With r²SCAN, we obtain for a Ga atom (bonded to 4 O; 2.71 Å from the defect) at interstitial H (charge -1; as H on metal; nearest metals Zn at 1.5 Å, Ga at 2.5 Å, Ga at 2.7 Å, In at 2.9 Å and Ga at 3.0 Å) in amorphous InGaZnO4 (cooled at 3 K/ps) (remark: not checked against measurements; a learned potential made the glass; usually not the lowest form at this charge; includes a lasting rearrangement of the glass; without the cell's charged background, about 0.2 eV higher per unit of positive charge; with the core hole its sign may differ) an initial-state gallium 1s core-electron binding energy minus its mean value in the film without defects of 0.20 eV and an initial-state Ga 1s core-level binding energy shift relative to the same atom in the defect-free structure of 0.04 eV.